Simulation summary

When SnO2:H (P42/mnm, 1.04% of O sites, [H] = 5.7×10²⁰ cm⁻³) (periodic array of neutral dopants, at the undoped r2SCAN lattice, site symmetry mm2) is calculated with r²SCAN (remark: not checked against measurements), the mean radius R1 of the first coordination shell of H is 2.138 angstrom, the smallest interatomic separation between H and its nearest neighbors (NN) is 2.135 angstrom, the largest distance from H to a nearest neighbor is 2.139 angstrom, the off-site displacement of the hydrogen atom is 0.00 angstrom and the average nearest-neighbor distance of the replaced atom in the undoped crystal is 2.064 angstrom.